Q: What does PBEsol give for Sc2InAl2N5 (space group C2/m) (-0.5% biaxial strain in the (010) plane)?
A: The directionally averaged hole effective mass (harmonic mean) is 0.583 m0, the strain energy per atom is 0.899 meV/atom and the mean in-plane stress (negative in compression) is -2.499 GPa.

Task: estimate the PBEsol result for ZrOSe (space group P4̄m2) (same cell size and shape as ZrOS) (remark: doubtful).
Answer: directionally averaged hole effective mass (harmonic mean) 0.506 m0

Task: estimate the PBE result for GeSi₂N₄ (space group R3m).
Answer: directionally averaged hole effective mass (harmonic mean) 0.859 m0

Task: estimate the PBE result for wurtzite AlN (space group P63mc) (-4.5% uniaxial strain along [11-20]).
Answer: directionally averaged hole effective mass (harmonic mean) 0.789 m0, strain energy per atom 23.60 meV/atom and axial stress under uniaxial loading (tensile positive) -16.10 GPa

Q: What does PBEsol give for TiWO₅ (space group I4mm) (remark: doubtful)?
A: The directionally averaged hole effective mass (harmonic mean) is 1.418 m0.

Q: What does LDA give for KScZr₂O₆ (space group P4/mmm) (remark: doubtful)?
A: The directionally averaged hole effective mass (harmonic mean) is 1.187 m0.

Q: What does PBE give for SnSiO₄ (space group C2)?
A: The directionally averaged hole effective mass (harmonic mean) is 2.008 m0.

Task: estimate the r2SCAN result for BaCu₂O₂ (space group I4₁/amd) (-1.5% (100) biaxial strain).
Answer: directionally averaged hole effective mass (harmonic mean) 0.890 m0, strain energy per atom 3.835 meV/atom and mean in-plane stress (negative in compression) -2.412 GPa

Task: estimate the PBEsol result for RbCuTiN2 (space group P-4m2).
Answer: directionally averaged hole effective mass (harmonic mean) 1.392 m0

Task: estimate the WC result for a 2D sheet of ZrSSe (biaxial in-plane strain ε = -1.6%).
Answer: directionally averaged hole effective mass (harmonic mean) 0.183 m0, strain energy per atom 6.412 meV/atom and mean in-plane stress (σ_xx + σ_yy)/2 (negative in compression) -1.521 N/m

Q: What does PBE+D3(BJ) give for SnCl₄ (space group P2/c) (+1.6% (001) biaxial strain) (remark: doubtful)?
A: The directionally averaged hole effective mass (harmonic mean) is 2.318 m0.

Task: estimate the PBEsol result for layered perovskite KLaTiO₄ (-0.8% (001) biaxial strain) (remark: doubtful).
Answer: directionally averaged hole effective mass (harmonic mean) 3.992 m0

Q: What does LDA give for MgGeO₂ (space group P4/nmm)?
A: The directionally averaged hole effective mass (harmonic mean) is 1.153 m0.

Q: What does revPBE+D3(BJ) give for Ga₄AlP₅ (space group Imm2) (under biaxial strain of -3.6% in the (001) plane, other dimensions fixed)?
A: The directionally averaged hole effective mass (harmonic mean) is 0.256 m0.

Q: What does LDA give for Zr₃HfO₈ (space group P4/mmm)?
A: The directionally averaged hole effective mass (harmonic mean) is 0.745 m0.

Task: estimate the PBEsol result for Cs4ZnPAs (space group R3m).
Answer: directionally averaged hole effective mass (harmonic mean) 1.055 m0

Q: What does PBEsol give for TaNbO₅ (space group Pmn2₁) (under biaxial strain of +3% in the (001) plane, other dimensions fixed)?
A: The directionally averaged hole effective mass (harmonic mean) is 2.137 m0, the strain energy per atom is 28.78 meV/atom and the mean in-plane stress (negative in compression) is 9.887 GPa.

Task: estimate the PBE result for Cs3TiF7 (space group P4/mbm) (+1.2% biaxial strain in the (001) plane) (remark: doubtful).
Answer: directionally averaged hole effective mass (harmonic mean) 3.394 m0

Task: estimate the LDA result for NaBiTi₂O₆ (space group P4mm) (external pressure of 2 GPa) (remark: doubtful).
Answer: directionally averaged hole effective mass (harmonic mean) 1.538 m0

Task: estimate the LDA result for K2LiVS4 (space group Fddd).
Answer: directionally averaged hole effective mass (harmonic mean) 1.660 m0

Q: What does PW91 give for SrBaZr₂O₆ (space group Pmm2) (remark: doubtful)?
A: The directionally averaged hole effective mass (harmonic mean) is 1.359 m0.

Task: estimate the LDA result for SiSn (space group P3m1) (-0.5% biaxial strain in the (0001) plane).
Answer: directionally averaged hole effective mass (harmonic mean) 0.146 m0, strain energy per atom 0.648 meV/atom and mean in-plane stress (negative in compression) -0.812 GPa

Task: estimate the PBEsol result for InGa5N6 (space group Cm) (+3% uniaxial strain along [001]).
Answer: directionally averaged hole effective mass (harmonic mean) 0.362 m0, strain energy per atom 10.04 meV/atom and axial stress under uniaxial loading (tensile positive) 9.102 GPa

Q: What does LDA give for WMo₃S₈ (space group Pmm2)?
A: The directionally averaged hole effective mass (harmonic mean) is 0.670 m0.